TaON (tantalum oxide nitride) (C2/m), (110) surface
functional: G0W0 from r2SCAN, with the vacuum from r2SCAN
depth of the G0W0 quasiparticle conduction band edge below the vacuum level: 4.01 eV
ionisation potential of the most stable crystal face from one-shot GW: 7.51 eV

Na2SiO3 (disodium metasilicate) (Cmc2_1), (100) surface
functional: G0W0 from r2SCAN, with the vacuum from r2SCAN
depth of the G0W0 quasiparticle conduction band edge below the vacuum level: -0.63 eV
ionisation potential of the most stable crystal face from one-shot GW: 6.95 eV